{"formula": "BaLa3Mg4", "sg": "Pmmm", "xc": "r2SCAN meta-GGA", "plasma frequency [eV]": 2.68, "rms Fermi velocity [×10⁵ m/s]": 3.15, "resistivity times mean free path [×10⁻¹⁶ Ω m²]": 24.2, "lowest plasma frequency [eV]": 2.50, "highest plasma frequency [eV]": 2.97, "resistivity times mean free path along best axis [×10⁻¹⁶ Ω m²]": 18.8}
{"formula": "La₃SbN", "sg": "No. 127", "xc": "r2SCAN+rVV10", "quadrupole coupling size (N) [MHz]": 0.045, "highest NQR line (N) [MHz]": 0.034}
{"formula": "Zr₄NiSi", "sg": "No. 97", "xc": "r2SCAN meta-GGA", "absorption of a small sphere in water (400 to 700 nm) [μm²/μm³]": 17, "absorption of a small sphere in water (700 to 1350 nm) [μm²/μm³]": 4.1}
{"formula": "Y₂Rh₅Ge₂Bi", "sg": "No. 127", "xc": "r2SCAN meta-GGA", "states at the Fermi level per eV per atom of its element (Y 4d)": 0.49, "states at the Fermi level per eV per atom of its element (Rh 4d)": 0.66, "states at the Fermi level per eV per atom of its element (Ge 4s)": 0.058, "states at the Fermi level per eV per atom of its element (Ge 4p)": 0.23, "states at the Fermi level per eV per atom of its element (Bi 6s)": 0.14, "states at the Fermi level per eV per atom of its element (Bi 6p)": 0.44}
{"formula": "BaGeTeO₆", "sg": "No. 188", "xc": "r2SCAN meta-GGA", "distance to the next valence band [eV]": 0.08}
{"formula": "ZrPdGa", "sg": "No. 194", "xc": "r2SCAN meta-GGA", "electrons per atom (filled shells, Ga 4p)": 2.4, "band centre from the Fermi level (filled shells, Ga 4p) [eV]": -2.80}
{"formula": "Mg4Ag5In", "sg": "P4/mmm", "xc": "r2SCAN meta-GGA", "energy of formation [eV per atom]": -0.2}
{"formula": "Mg₂AuGa", "sg": "No. 11", "xc": "r2SCAN meta-GGA", "width of hyperbolic range [eV]": 0.00, "mean interband ε2 from 800 to 2500 nm": 35}
{"formula": "C₅H₆BrNO₄S", "sg": "No. 14", "xc": "HSE06 hybrid DFT", "calculated band gap [eV]": 4.3}
{"formula": "Ca₃Ni₂Ge₈", "sg": "No. 65", "xc": "r2SCAN meta-GGA", "energy of formation [eV per atom]": -0.4}
{"formula": "Mn₂RhS₄", "sg": "No. 91", "xc": "r2SCAN meta-GGA", "hole mass (in the ab plane) [m_e]": 4.8, "hole mass (along c) [m_e]": 9.9}
{"formula": "Pd₄PtZn₃", "sg": "No. 47", "xc": "r2SCAN meta-GGA", "resistivity times mean free path along worst axis [×10⁻¹⁶ Ω m²]": 16.2}